formula, case, functional, remark, "core-level F 1s binding-energy shift (relative to F bonded to Ta in gaseous TaF5, a mean over 5 such atoms) [eV]"
amorphous SiO₂ with a surface OH density of 4.1 nm⁻², "F atom (bonded to Ta; F-Ta 1.87 Å; one of 4 alike) of intact adsorbed TaF5, coverage 0.69 per nm²", PBEsol ΔSCF on r2SCAN+rVV10 geometries, "not checked against measurements; one small patch, and a learned potential made the glass; the surface is metastable, as it has a lower form", -1.64